Calculated properties

| compound | symmetry | case | functional | remark | result |
|---|---|---|---|---|---|
| AlMoO<sub>6</sub>Sr<sub>2</sub> | Fm-3m, no. 225 | Ta<sub>Mo</sub> defect, 1 in 4 | OFR2 | - | electronic density of states near the Fermi level (within about 0.4 eV) 0.260 states/eV per atom; spin polarization ratio near the Fermi energy 74.57 %; total spin magnetic moment of the cell 3 μB; highest spin moment of any atom 0.805 μB |
| Na2ZrCl6 | R-3 | sheet, 2 layers | r²SCAN+D3(BJ) | doubtful: the result may have an error that comes from the set-up or the analysis | m<sub>e</sub>* 2.78 m0 |
| Zr3InC | C2/m | neutral Zr vacancy (14-fold site), 30-atom cell, from the pure elements | PBEsol | - | energy of formation 2.7 eV |
| AlIr<sub>3</sub>Rh<sub>3</sub>Ti | Fmmm, no. 69 | - | PET-OMAD-S (machine-learned potential) | - | mean atomic volume 14 Å^3/atom |
| SnGe2SiO8 | P2/m | neutral O vacancy (next to 2 Ge and 1 Sn), 48-atom cell, from the pure elements | r2SCAN | - | energy of formation 4.5 eV |
| ordered Cd<sub>0.75</sub>Zn<sub>0.25</sub>S<sub>0.75</sub>Te<sub>0.25</sub> | Cm, no. 8 | - | Stillinger-Weber (force field) | without LO-TO splitting | highest-frequency Γ mode without LO–TO splitting 411 cm^-1 |
| BGaInP<sub>3</sub> | Cm, no. 8 | (010)-oriented surface, 5.5 Å film | HSE06 | - | average nearest-neighbor distance 2.120 Å; slab thickness between the outermost nuclei 4.275 Å; shortest interatomic distance 1.910 Å |
| Al<sub>4</sub>N<sub>2</sub>PSb | Cm, no. 8 | - | LDA | - | calculated E<sub>gap</sub> 0.0 eV |
| In<sub>4</sub>Ni<sub>3</sub> | C2/m, no. 12 | (110)-oriented surface, 3.9 Å film | HISS | - | E<sub>vac</sub> − E<sub>F</sub> 3.7 eV |
| CsHIF7 | P-1 | (100) surface, 10.2 Å film | r2SCAN | - | slab thickness between the outermost nuclei 9.588 Å; shortest interatomic distance 0.983 Å |
| RhYZn<sub>4</sub> | F-43m, no. 216 | - | SOGGA | - | calculated E<sub>gap</sub> 0.4 eV |
| CoNi<sub>2</sub>Pt<sub>3</sub> | C2/m, no. 12 | Pt<sub>Ni</sub><sup>0</sup> defect (site 3 of 3), 36-atom cell | PBEsol | - | electronic density of states near the Fermi level (within about 0.4 eV) 1.299 states/eV per atom; spin polarization ratio near the Fermi energy -35.32 %; total spin magnetic moment of the cell 25.61 μB; highest spin moment of any atom 1.941 μB |
| KNaSe<sub>2</sub>Zn | - | slab model of the (001) surface, about 8 Å thick (on the ordered crystal's own axes) | PBEsol | - | lattice parameter a 8.752 Å; lattice constant b 11.64 Å; average nearest-neighbor distance 2.647 Å; distance between the outermost atomic planes 6.486 Å |
| Ca2MgPAs | Cmc21 | - | r²SCANh | - | calculated maximum bandgap in the neighbourhood of the Fermi energy 2.181 eV; calculated occupied-unoccupied gap 2.181 eV |
| GeHf<sub>2</sub>O<sub>8</sub>Ti | Cmmm, no. 65 | Si<sub>Ge</sub> defect, 1 in 4 | r2SCAN | doubtful: two programs disagree under PBEsol | substitution energy -2.5 eV |
| NbPt2S3Te3 | Cm | - | PBEsol+DMFT | - | maximum PM-phase persistent d-shell moment 0.223 μB; largest equal-time local magnetic moment of any d shell 1.731 μB; effective mass enhancement 1.071 |